Computed values

Ba2LaAlTe5 [Cmc21], at 300 K by r²SCAN+rVV10 → intragrain lattice thermal conductivity along a for a grain size of 100 nm 1.8 W/(m·K), lattice contribution to the thermal conductivity along b within one grain of size 100 nm 0.41 W/(m·K), phonon thermal conductivity in the c direction inside one 100 nm grain 0.64 W/(m·K)
BeCu$_{2}$GeTe$_{4}$ [I$\bar{4}$], at 600 K by r²SCAN+rVV10 → intragrain lattice thermal conductivity along a for a grain size of 100 nm 3.1 W/(m·K), lattice contribution to the thermal conductivity along b within one grain of size 100 nm 3.1 W/(m·K), phonon thermal conductivity in the c direction inside one 100 nm grain 2.5 W/(m·K)
K<sub>2</sub>ZnGe<sub>2</sub>O<sub>6</sub> [C222<sub>1</sub>, no. 20], at T = 300 K by DFT-r2SCAN → intragrain lattice thermal conductivity along a for a grain size of 100 nm 0.76 W/(m·K), lattice contribution to the thermal conductivity along b within one grain of size 100 nm 0.81 W/(m·K), phonon thermal conductivity in the c direction inside one 100 nm grain 1.1 W/(m·K)
CaMg14CoO16 [P4/mmm], at 300 K by r²SCAN+U → intragrain lattice thermal conductivity along a for a grain size of 100 nm 9.4 W/(m·K), lattice contribution to the thermal conductivity along b within one grain of size 100 nm 9.4 W/(m·K), phonon thermal conductivity in the c direction inside one 100 nm grain 11 W/(m·K)
PdSe$_{2}$O$_{6}$ [P2$_{1}$/c], at 300 K by DFT-r2SCAN → intragrain lattice thermal conductivity along a for a grain size of 100 nm 10 W/(m·K), lattice contribution to the thermal conductivity along b within one grain of size 100 nm 4.4 W/(m·K), phonon thermal conductivity in the c direction inside one 100 nm grain 6.9 W/(m·K)
ZrSrSe$_{3}$ [Pnma], at 600 K by r²SCAN+rVV10 → intragrain lattice thermal conductivity along a for a grain size of 100 nm 0.62 W/(m·K), lattice contribution to the thermal conductivity along b within one grain of size 100 nm 1.4 W/(m·K), phonon thermal conductivity in the c direction inside one 100 nm grain 0.57 W/(m·K)
usovite (Al$_{2}$MgCaBa$_{2}$F$_{14}$), at 600 K by DFT-r2SCAN → intragrain lattice thermal conductivity along a for a grain size of 100 nm 0.93 W/(m·K), lattice contribution to the thermal conductivity along b within one grain of size 100 nm 1.2 W/(m·K), phonon thermal conductivity in the c direction inside one 100 nm grain 1.1 W/(m·K)
VSe$_{5}$ [Cmcm], at 600 K by r²SCAN+rVV10 (remark: metallic, and in good metals electrons carry most of the heat; the lattice part leaves out scattering by electrons, so may be too high) → intragrain lattice thermal conductivity along a for a grain size of 100 nm 3.6 W/(m·K), lattice contribution to the thermal conductivity along b within one grain of size 100 nm 0.36 W/(m·K), phonon thermal conductivity in the c direction inside one 100 nm grain 1.7 W/(m·K)
SnK$_{2}$As$_{2}$S$_{6}$ [P$\bar{3}$], at 300 K by r²SCAN+rVV10 → intragrain lattice thermal conductivity along a for a grain size of 100 nm 1.6 W/(m·K), lattice contribution to the thermal conductivity along b within one grain of size 100 nm 1.6 W/(m·K), phonon thermal conductivity in the c direction inside one 100 nm grain 0.66 W/(m·K)
GaMn$_{2}$MgO$_{6}$ [P1], at 600 K by r²SCAN+U → intragrain lattice thermal conductivity along a for a grain size of 100 nm 4.1 W/(m·K), lattice contribution to the thermal conductivity along b within one grain of size 100 nm 4.1 W/(m·K), phonon thermal conductivity in the c direction inside one 100 nm grain 4.2 W/(m·K)
β-Y$_{2}$NCl$_{3}$, at 600 K by DFT-r2SCAN → intragrain lattice thermal conductivity along a for a grain size of 100 nm 0.59 W/(m·K), lattice contribution to the thermal conductivity along b within one grain of size 100 nm 3.1 W/(m·K), phonon thermal conductivity in the c direction inside one 100 nm grain 0.98 W/(m·K)
MoNbCa$_{2}$O$_{6}$ [P2$_{1}$/c], at 600 K by r²SCAN+U → intragrain lattice thermal conductivity along a for a grain size of 100 nm 2.8 W/(m·K), lattice contribution to the thermal conductivity along b within one grain of size 100 nm 2.6 W/(m·K), phonon thermal conductivity in the c direction inside one 100 nm grain 2.8 W/(m·K)